Computed values

According to optB88-vdW, a neutral carbon vacancy (site 2 of 2) in monoclinic Hf8C3N2 (#12) (26-atom cell, chemical potentials of the pure elements) (remark: doubtful: it includes the strain energy of another functional's geometry) has a formation energy of 3.51 eV.

At the CAM-B3LYP level, M'-YTaO4 (P2/c) shows an onset of strong absorption (10 per μm) of 9.456 eV, a reflectance at 589 nm of 8.984 %, a refractive index at 589 nm of 1.856, an extinction coefficient at 589 nm of 0.000, a refractive index at 193 nm of 2.023 and an extinction coefficient at 193 nm of 0.000.

At the r2SCAN meta-GGA level, the (110) surface of tetragonal MoNb4 (#87) (d_slab = 10.3 Å) shows a mean distance to the nearest neighbour of 2.711 Å, a distance between the film's outermost nuclei of 8.843 Å and a shortest distance between two atoms of 2.585 Å.

According to r2SCAN meta-GGA, gadolinium replacing lanthanum (next to 4 Al and 7 Ga) in triclinic AlGa3La3 (#2) (1/12 substitution) has a density of states within about 0.4 eV of the Fermi level of 0.621 states/eV per atom, a spin polarisation near the Fermi level of 21.43 %, a net spin moment of the cell of 11.62 μB and a largest spin moment on one atom of 7.395 μB.

At the r2SCAN meta-GGA level, a neutral chromium-on-arsenic antisite defect in cubic Cr3As (#223) (32-atom simulation cell) shows a density of states within about 0.4 eV of the Fermi level of 0.846 states/eV per atom.

According to HSE06 hybrid DFT, the (11-20) surface of ScHf2Zr4 (R-3m) (7.9 Å film) has a calculated band gap of 0.00 eV.

According to PET-MAD-S 1.6 (machine-learned potential), a neutral gold-on-tin antisite defect (next to 4 Au, 3 Sb and 3 Sn) in rhombohedral Sn2InAu2Sb (#160) (24-atom cell, chemical potentials of the pure elements) (remark: doubtful: it relaxed to a cell whose proportions differ from the given one's by over 8%) has a formation energy of 0.00 eV.

At the DFT (PBEsol) level, gallium replacing silicon in monoclinic Co7Y3Si2 (#12) (1/6 substitution) (remark: doubtful: it relaxed to a cell whose proportions differ from the given one's by over 8%) shows a density of states within about 0.4 eV of the Fermi level of 1.043 states/eV per atom, a spin polarisation near the Fermi level of -22.66 %, a net spin moment of the cell of 7.567 μB and a largest spin moment on one atom of 1.144 μB.